Computed values

| Compound | Space group | Case | Theory | Remark | Result |
|---|---|---|---|---|---|
| CdCu2Se4Sn | Aem2, No. 39 | - | PBEsol | - | density of states within about 0.4 eV of the Fermi level 0.316 states/eV per atom; energy relative to the I-4 order 55.39 meV/atom |
| ordered SnSe0.25S0.75Te | Cm, No. 8 | shear strain of +1.2% between the [010] and [100] directions | rev-vdW-DF2 | - | density of states within about 0.4 eV of the Fermi level 0.350 states/eV per atom; energy relative to the unstrained cell 0.112 meV/atom; shear stress 0.108 GPa |
| Al9NiRu2Ta4 | P4mm, No. 99 | - | revTPSS | - | density of states within about 0.4 eV of the Fermi level 0.674 states/eV per atom |
| Al5As6BiIn2 | R3m, No. 160 | - | WC | - | density of states within about 0.4 eV of the Fermi level 0.114 states/eV per atom |
| Mn2Co2Al7 | C2/m | -2% biaxial strain in the (001) plane | PBEsol | doubtful: this method may have relaxed the cell to another structure than the given one | density of states within about 0.4 eV of the Fermi level 0.625 states/eV per atom; largest spin moment on one atom 0.001 μB |
| Se5TeZn6 | P-3m1, No. 164 | - | PBEsol | - | density of states within about 0.4 eV of the Fermi level 0.209 states/eV per atom |
| ordered Ba1.5Sr1.25Ca0.25Mg | C2/m, No. 12 | - | PBEsol | - | density of states within about 0.4 eV of the Fermi level 1.275 states/eV per atom |
| CoMgRhZr | P-42m, No. 111 | - | HSE06 | - | density of states within about 0.4 eV of the Fermi level 0.266 states/eV per atom |